DFT results

MnPt7Si2 in I4/mmm, no. 139, (1 0 0) surface plane, 3.9 Å film | HSE06 (remark: not the ground state) | total magnetic moment per atom: 0.5 μ_B/atom
Co2Ni2Pt, slab cut parallel to the (001) plane, about 8 Å thick ({110} on the underlying tetragonal axes) | PBEsol | total magnetic moment per atom: 1.1 μ_B/atom
RuCo2Ni2 in C2/m, (100) surface, 7.2 Å film | PBEsol | total magnetic moment per atom: 0.9 μ_B/atom
ZrMoO4 in Cmmm, (100) surface, 6.7 Å film | PBEsol | total magnetic moment per atom: 0.3 μ_B/atom